Computed values

compound; symmetry; case; method; remark; result
[VOF2(OH)(H2O)]⁻ in aqueous solution; -; distorted trigonal bipyramidal, doublet; B3LYP-D4/C-PCM with no outer waters; -; "minimum V–F bond length 1.880 angstrom; maximum V–F bond length 1.890 angstrom; r(V-oxo) 1.615 angstrom; r(V-OH) 1.888 angstrom; V–Ow bond distance 2.138 angstrom"
cubic Si; Fd-3m; Shockley partial of 90° character, Burgers vector 1/6⟨112⟩, line along ⟨110⟩, glide plane (111), core structure: glide set, with the double-period reconstruction, dipole array with cores 19 Å apart; DFT (r2SCAN); not checked against measurements; "dislocation core energy with the core cutoff radius set to b 0.067 eV/Å; E_core + Eel + ESF per unit length of dislocation 0.540 eV/Å; prelogarithmic energy factor 0.214 eV/Å; dislocation excess volume per unit length 0.2 Å³/Å"
rutile TiO2 with 1 Al for Ti and 1 Sb for Ti in 16 formula units; -; lowest arrangement found, stress-free, space group Fmm2, the ideal rutile cell's axes a ≤ b; DFT (LDA); "not checked against measurements; the cell is polar, so this may be a frozen ferroelectric's response; undoped rutile TiO2 comes out much too soft; includes local shifts around the defects"; P_ion (formal charges) 1.3 μC/cm²
substitutional As impurity at a lattice site 0.7 Å beneath the (10-10) surface of Ru; -; As moves off-site on relaxation; RPBE on rescaled rev-vdW-DF2 geometries; the same calculation in rev-vdW-DF2 missed its lab check on pure metals; "ΔE_sub (As from AsH3(g) − 3/2 H2(g), Ru to Ru(s)) -1.61 eV; ΔE_seg (this site minus the equivalent site at 4.6 Å depth) -2.14 eV"
a-InGaZnO4 (cooling rate 270 K/ps); -; "O atom (bonded to 1 In and 2 Zn; to 1 In and 3 Zn without the defect; 2.11 Å from the defect) at an O vacancy (charge +2; the missing O was bonded to 1 In, 1 Ga and 2 Zn; nearest metals In at 2.2 Å, Ga at 2.4 Å, Zn at 2.4 Å, Zn at 2.5 Å and In at 3.6 Å)"; LAK on r2SCAN geometries; "such values missed their lab check; a learned potential made the glass"; ¹⁷O quadrupole coupling constant (C_Q) 4.61 MHz
sapphire (Al2O3); -; As_{Al} center, charge -1, spin 1/2, about C3 symmetry, nucleus: O with 3 Al at 1.82 to 1.92 Å and 1 As at 1.98 Å, 1.98 Å from the atom with the most spin, mean of 3 alike; PBEsol on HSE06 geometries; -; "isotropic part of the ¹⁷O hyperfine tensor 1.47 MHz; b(¹⁷O) in A∥ = a + 2b -4.71 MHz; nuclear quadrupole coupling constant of ¹⁷O 1.62 MHz; net unpaired spin inside the atomic Voronoi polyhedron 0.032 electrons"
one H2 molecule on a defect-free, unsupported hexagonal SiO2 bilayer membrane; -; -; transition-state theory on r2SCAN+rVV10; "not checked against measurements; rough, by a factor of ten or more; no tunnelling"; "log₁₀ of the per-pore translocation rate in s⁻¹ from gas at 25 °C and 1 bar 4.4; log10 of the permeation rate prefactor (s⁻¹ per pore, from the gas phase at 1 bar, 25 °C) 7.2; log₁₀ of the per-pore translocation rate in s⁻¹ from gas at 400 °C and 1 bar 6.7; log10 of the permeation rate prefactor (s⁻¹ per pore, from the gas phase at 1 bar, 400 °C) 8.0"
EtSH adsorbed on chlorinated monoclinic HfO2(-111), with 2.3 terminal Cl and 6.9 bridging Cl per nm²; -; coverage 0.76 per nm², intact; r2SCAN+rVV10; not checked against measurements; adsorbate binding energy Eb (more negative = stronger binding) -0.42 eV
amorphous 2:1:2 indium-gallium-zinc oxide; -; "O atom (bonded to 3 In and 1 Zn; 3.34 Å from the defect) at interstitial H (charge -1; as a hydroxyl; nearest metals Zn at 2.4 Å, Zn at 2.4 Å, Zn at 2.6 Å, In at 2.9 Å and In at 3.0 Å)"; DFT (r2SCAN); "such values missed their lab check; a learned potential made the glass; it may ionize in a larger cell; metals trap two of the electrons, and in HSE06 such forms are almost never as stable as charge +1; includes a lasting rearrangement of the glass"; "¹⁷O quadrupole coupling constant (C_Q) -2.15 MHz; asymmetry ηQ of the quadrupole coupling tensor 0.78"
aqueous [Cr(C2H3N3)(OH)(H2O)4]²⁺ ion; -; "octahedral, quartet, ligand bound by 1 ring N, protonated at ring N; ligand, in any protonation state: 1,2,4-triazole"; ωB97M-V/SMD//B3LYP-D4 with no outer waters; -; "highest occupied orbital eigenvalue εH -10.279 eV; orbital energy of the possibly diffuse LUMO 0.263 eV; solvation free energy (continuum model) -861.4 kJ/mol; dipole moment about the center of mass 5.55 D"
tetragonal W5Si3; I4/mcm; V_{Si} center, silicon site, Wyckoff 4a; r2SCAN + dilute-defect thermodynamics; not checked against measurements; effective E_f of the defect in stoichiometric material at low T 0.78 eV
gas-phase oxidative addition CoCp(CO) + N2H4 → Co(NH2)2Cp(CO); -; -; ωB97X-D3(BJ); -; "cleaved N-N bond distance in the product 2.62 angstrom; MBO of the cleaved N–N bond in the product 0.00; Co-N distance (shorter new bond in the product) 1.91 Å; Co-N Mayer bond order (shorter new bond in the product) 0.99; Co-N distance (longer new bond in the product) 1.92 Å; Co-N Mayer bond order (longer new bond in the product) 0.97"
amorphous In-Zn oxide (In:Zn = 5:1); -; "O atom (neighbours Zn at 1.93 Å (which has 4 O), In at 2.08 Å (5 O), In at 2.30 Å (6 O); 2.66 Å from the defect) at an O vacancy (charge +1; the missing O was bonded to 3 In; nearest metals In at 2.0 Å, In at 2.0 Å, In at 2.3 Å, Zn at 3.4 Å and Zn at 3.5 Å)"; HSE06 on r2SCAN geometries; "a learned potential made the glass; it may ionize in a larger cell; this form is never the stable one in HSE06"; "spin-up minus spin-down s-electron count in the atomic PAW sphere 0.006 electrons; l = 1 projected spin population in the atom's PAW augmentation sphere 0.052 electrons"
amorphous 4:1:1 indium-gallium-zinc oxide; -; "H atom (neighbours In at 1.83 Å (which has 5 O), In at 2.01 Å (5 O); nearest O at 2.30 and 2.54 Å) at interstitial H (charge -1; as H on metal; nearest metals In at 1.8 Å, In at 2.0 Å, In at 2.9 Å, In at 3.0 Å and Ga at 3.0 Å)"; DFT (r2SCAN); "such values missed their lab check, which had only other elements; a learned potential made the glass; usually not the lowest form at this charge"; "C_Q(²H) 0.041 MHz; asymmetry ηQ of the quadrupole coupling tensor 0.52"
Σ11 (77-1)/(-5-57)[1-10] asymmetric tilt grain boundary in rock-salt TiN; -; -; DFT (PBEsol); not checked against measurements; excess energy of the grain boundary per unit area 2.530 J/m²
W(NtBu)2(NMe2)2 adsorbed on bare anatase TiO2(101); -; molecularly adsorbed at 0.52 per nm²; ωB97M-V//r2SCAN+rVV10; not checked against measurements; adsorbate binding energy Eb (more negative = stronger binding) -2.29 eV
reaction CrO2Cl(NH2)⁺(g) → CrOCl(NH2)⁺(g) + O(g); -; -; ωB97M-V//ωB97X-D3(BJ); "not checked against measurements; unsure, as CCSD(T) disagrees; the double hybrid and the other functionals disagree; spin-contaminated"; dissociation energy at 0 K 2.85 eV
clean molybdenum (110) surface; -; "reaction Ru(EtCp)2 → Ru(EtCp)* + EtCp* (Ru(EtCp)2 = bis(ethylcyclopentadienyl)ruthenium) at a full inhibitor layer of bis(dimethylamino)dimethylsilane (bound by SiMe2(NMe2)2 → SiC6H17N2* + ½ H2; 2.0 per nm²), 1.54 nm² surface unit cell, gas-phase pressure of 10 Pa"; transition-state theory on r2SCAN+rVV10; "not checked against measurements; from a constrained structure, not a true saddle; the inhibitors move aside, over an unknown barrier; the product can fall back, so it assumes a further step that takes 1 s; with estimated vibrations"; "base-10 logarithm of the per-site net rate in s⁻¹ at 150 °C, assuming no competing reactions -8.3; base-10 logarithm of the per-site net rate in s⁻¹ at 250 °C, assuming no competing reactions -9.4; base-10 logarithm of the per-site net rate in s⁻¹ at 350 °C, assuming no competing reactions -10.2"
amorphous 1:1:2 indium-gallium-zinc oxide; -; "O atom (of a hydroxyl; neighbours Zn at 1.96 Å (which has 4 O), In at 2.13 Å (5 O); H at 0.979 Å; 0.98 Å from the defect) at interstitial H (charge +1; as a hydroxyl; nearest metals Zn at 2.3 Å, In at 2.5 Å, Zn at 2.6 Å, In at 2.7 Å and Zn at 3.2 Å)"; LAK ΔSCF on r2SCAN geometries; "a learned potential made the glass; without the cell's charged background, about 0.2 eV higher per unit of positive charge"; O 1s core-level shift (CLS) from the mean O binding energy in the pristine film 0.96 eV
cubic RuAl; Pm-3m; lithium diffusion by exchange with a vacancy, substitutional on the Ru site, paired with V_Ru; DFT (r2SCAN); -; "QTAIM charge of Li in the ground-state configuration 0.83 e; magnetic moment of the lithium atom in the minimum-energy configuration 0.0 μ_B; relaxation volume in the lowest-energy state 0.8 Å^3; d_min(Li-Al) in the lowest-energy configuration 2.65 angstrom; d_min(Li-Ru) in the lowest-energy configuration 2.90 angstrom"
the aqueous cleavage of the Si-N bond of Si(NH2)2F-NH2 (a cluster model of silicon nitride) by HF with H3O⁺; -; 3 further explicit waters, etchant at 1 mol/L, its parts already together, associative path; DLPNO-CCSD(T)/CBS//B3LYP-D4 plus ωB97M-V/SMD solvation; "this method missed its lab check; the change with temperature is unreliable; a lower path may exist; ωB97M-V's Si-N barriers are far below those from measured etch rates"; log10 of the per-bond transition state theory rate in s⁻¹ at 80 °C with 1 M preformed etchant complex 5.4
W at the coincidence boundary between Mo (110) and TiN (001); -; areal solute density 1/0.84 nm⁻², commensurate 12:10 surface cells, θ = 26.2°, ε(TiN) = -1.9%, -4.1%; DFT (r2SCAN); "not checked against measurements; an idealized interface, with no sites tried inside the TiN"; segregation energy at the preferred site with respect to the substitutional position in bulk Mo (negative = exothermic) 0.03 eV
electron-impact ion-pair formation from gas-phase Ir(SiH3)(CO)3 producing Ir(CO)3⁻ and SiH3⁺; -; -; ωB97M-V//ωB97X-D3(BJ); not checked against measurements; thermochemical threshold at 0 K 8.78 eV
gas-phase EI fragmentation pathway TeH(SH) + e⁻ → [TeH]⁺ + SH + 2e⁻; -; -; CCSD(T)//ωB97X-D3(BJ); not checked against measurements; thermochemical threshold at 0 K 11.06 eV
product complex of the gas-phase reaction Al(CH3CH(CH3)O)(CH3)2 + Si(OH)(OSiH3)3 → Al(CH3)2(OH) + Si(OSiH3)3(OCH(CH3)2); -; "singlet; second reactant: a molecular model of a lone silanol; surface modeled: silica"; PW6B95-D3(BJ)//ωB97X-D3(BJ); not checked against measurements; ΔH(298 K) relative to separated reactants -114.0 kJ/mol
gas-phase dissociative electron attachment e⁻ + GaMeF → GaF + CH3⁻; -; -; ωB97M-V//ωB97X-D3(BJ); not checked against measurements; thermochemical threshold at 0 K 0.62 eV
Sb on Te's site in free-standing monolayer 2H-MoTe2; -; -; r2SCAN+rVV10; not checked against measurements; neutral formation energy referenced to solid Sb and solid Te 1.33 eV
one Al atom adsorbed on bare NiSi(010) (Pnma, b < a and b < c); -; -; RPBE; "the same calculation in r2SCAN+rVV10 missed its lab check on barriers; probably depends on the cell's size; the thin slab distorts; the surface is metastable, as it has a lower form"; surface migration energy by the hopping mechanism, second easiest direction 1.269 eV